{"formula": "BaGeRhSr(11-20)", "sg": "R3m", "case": "4.3 Å slab", "xc": "PBEsol", "surface energy per unit area [J/m²]": 0.62}
{"formula": "Mg2RhCoSb2", "sg": "C2/c", "xc": "PBEsol+DMFT", "largest screened d-shell local moment in the paramagnetic phase [μ_B]": 0.588, "largest equal-time local magnetic moment of any d shell [μ_B]": 1.424}
{"formula": "BBaN₃PbSr", "sg": "I4/mmm", "xc": "vdW-DF3-opt1", "remark": "doubtful: the cell and its end members may not have kept one structure", "energy of mixing ΔE_mix (reference states: Sr₂BaBN₃ and Pb₂BaBN₃, both in space group P4/mmm) [meV atom⁻¹]": -32.10}
{"formula": "Hf₂O₈SiTi", "sg": "I-4m2", "case": "Sb substitutional on Ti, substitution level 1/4", "xc": "PBEsol", "computed max. energy gap near EF [eV]": 2.510, "computed E_LUMO − E_HOMO [eV]": 0.350}